First-principles data

[transition-state theory on r2SCAN+rVV10] a-HfO2 slab with 6.7 surface OH per nm², reaction [C2H5O]* + Ru(EtCp)2 → EtCp* + [C2H5O]Ru(EtCp) (Ru(EtCp)2 = bis(ethylcyclopentadienyl)ruthenium) at a full inhibitor layer of ethanol (bound by EtOH + OH* → C2H5O* + H2O; 5.9 per nm²), 1.19 nm² surface unit cell, gas-phase pressure of 10 Pa (remark: not checked against measurements; an inhibitor lifts off the surface, over an unknown barrier; from a constrained structure, not a true saddle; one patch of a glass that a learned potential made; with estimated vibrations): Arrhenius parameter Ea for the rate constant from the adsorbed state at 250 °C = 4.81 eV, log₁₀ of the Arrhenius prefactor for the surface reaction starting from the adsorbed state, in s⁻¹, at 250 °C = 12.5, log k (base 10, k in s⁻¹) for the surface reaction from the adsorbed state at 250 °C = -33.9, decadic logarithm of the reaction probability per incident molecule at 250 °C = -45.7
[HSE06 on r2SCAN+rVV10 geometries] vacuum-separated ZrO2 (001) slab containing 3 cation layers and constructed from the monoclinic structure (space group P21/c), nothing adsorbed on either face (remark: not checked against measurements; it may have no barrier to the lower form; only metastable): specific surface energy (mean of both faces) = 1.68 J/m2, excess energy over the monoclinic bulk crystal (space group P21/c) = 936.5 meV per cation, absolute value of the vacuum-level discontinuity across the film = 0.21 eV
[r²SCAN] zinc telluride, N–H defect pair (N_{Te}–H_{i}), C3v-symmetric defect, net charge 0: H–N bond length at the defect (64-site supercell, single k-point) = 1.026 angstrom, total spin moment m_spin = 0 Bohr magnetons
[harmonic transition-state theory on optB88-vdW//rev-vdW-DF2] reaction Ru(EtCp)(dmpd)* → Ru(dmpd)* + (EtCp)* on Ru(0001) precovered with 10.1 H per nm², 1.59 nm² cell, dmpd: 2,4-dimethylpentadienyl (remark: the same calculation in rev-vdW-DF2 missed its lab check on clean surfaces' barriers; the layer rearranges into a higher form than its reference, and a lower one may exist; the search may have missed a lower arrangement of the layer; any barrier to entering the layer is left out; DFT didn't follow the whole path; the saddle is mainly another motion than the bond's breaking; may be too fast, as any rise to the separated fragments isn't counted): log10 of the reactive uptake coefficient at 300 °C, excluding site blocking by the layer = -6.6
[CCSD(T)//PBE0-D3(BJ)] gas-phase reaction InMe2(OSiH3) → InMe(OSiH3) + Me (remark: not checked against measurements): bond dissociation enthalpy at 298 K = 260.6 kJ/mol
[r2SCAN+rVV10] carbon-doped oxide (SiCOH) with one CH3 for every three Si (amorphous Si30C10O55H30 model), reaction Si-O + H2O → Si-OH + H-O of one molecule with one Si-O bond, transition structure for scission of a representative 1.6 Å bond in a 164° Si–O–Si bridge, target Si bound to 4 O, departing O to 2 Si (remark: the glass is a bond-switching model; a higher saddle may lie on the way): imaginary frequency (rest of the glass fixed) = 73 cm-1, Si–O distance (attacked atom to leaving atom) = 1.86 angstrom, Si···O separation of the attacked centre and the guest molecule's O = 1.78 angstrom, r(O_mol···H_transferred) = 1.53 angstrom, O(leaving)–H(transferred) distance = 1.04 angstrom
[RPBE] the hcp Ru(0001) / L12 Al3Lu(111) junction, listed from the bottom up, matched at 13:3 surface cells, strained by up to 2.3%, each crystal's close-packed rows turned from the last one's by 16° (remark: the same calculation in r2SCAN missed its lab check; an idealized interface): adhesion work of Al3Lu atop Ru = 3.27 J/m2
[rev-vdW-DF2] AlI on the Al-terminated (001) surface of θ-phase CuAl2: closest Al(ads)–Cu(surf) contact = 2.62 angstrom, shortest bond from adsorbate Al to surface Al = 2.67 angstrom, closest I(ads)–Al(surf) contact = 2.82 angstrom, d(Al–I) in the adsorbate = 2.80 angstrom